First-principles data

compound, space group, system, functional, remark, result
AlOs, Pm-3m, "unsupported 0.85-nm-thick nanosheet with (110) faces, made, number of atomic layers N = 4", RPBE on rescaled r²SCAN geometries, -, density of states at the Fermi level 0.853 states/(eV atom)
gaseous SnH2(C2H4), -, name: (ethylene)dihydridotin, binary-encounter-Bethe (BEB) theory on Hartree-Fock orbitals with an ωB97M-V threshold, this method missed its lab check, peak total electron-impact ionization cross section 10.7 Å²
W, Im-3m, "periodically ordered alloy containing 1 Zr_W per 16 W lattice sites, charge-neutral W15Zr cell with Pm-3m symmetry", DFT (PBEsol), -, mean lattice constant a (of the host's cell) 3.169 Å
the reaction Rh(acac)(CO)2* → Rh(CO)2* + acac* on Rh(211) precovered with 4.5 Si per nm², -, "1.78 nm² cell, acac: acetylacetonate", harmonic transition-state theory on rev-vdW-DF2, "this method missed its lab check on clean surfaces' barriers; the saddle has no imaginary mode on a rigid slab; an earlier saddle may be higher; may be too fast, as any rise to the separated fragments isn't counted", log10 of the forward rate constant in s⁻¹ (200 °C) 5.9; log10 of the forward rate constant in s⁻¹ (300 °C) 7.0; log10 of the forward rate constant in s⁻¹ (400 °C) 7.8; log10 of the reaction probability per collision from the gas (300 °C) 0.0
gas-phase protolysis NiCp2 + CH3CH2OH → Ni(CH3CH2O)Cp + CpH, -, -, PW6B95-D3(BJ)//ωB97X-D3(BJ), the same calculation in ωB97M-V missed its lab check on activation energies, "activation enthalpy at 298 K (from separated reactants, triplet path) 98.3 kJ/mol"
β-Ga2O3, C2/m, "Nb on Ga's site, octahedral Ga site, charge +1, 1 unpaired electron, no free-carrier scattering, 1e20 defects/cm³, averaged over directions", PBEsol (partly with r²SCAN force constants) + T-matrix and Boltzmann transport, the same calculation in r2SCAN missed its lab check on dopants that give free carriers; the defect's scattering is probably a little low; leaves out scattering by the defect's spin or reorientation, lattice thermal conductivity at 200 K 24.7 W/(m K); lattice thermal conductivity at 400 K 11.4 W/(m K); lattice thermal conductivity at 600 K 7.51 W/(m K)
gaseous Cr(C2Me2)(CO)4⁺, -, cation of: (2-butyne)tetracarbonylchromium, ωB97M-V//ωB97X-D3(BJ), -, ground-state spin multiplicity 2
amorphous oxide of In and Ga in the atomic ratio 1:5, -, "O atom (bonded to 1 In and 2 Ga; 3.41 Å from the defect) at interstitial H (charge +1; as a hydroxyl; nearest metals Ga at 2.3 Å, Ga at 2.5 Å, Ga at 2.6 Å, Ga at 3.0 Å and Ga at 3.2 Å)", DFT (r2SCAN), such values missed their lab check; a learned potential made the glass, quadrupole coupling C_Q of ¹⁷O 4.13 MHz; field-gradient asymmetry η 0.88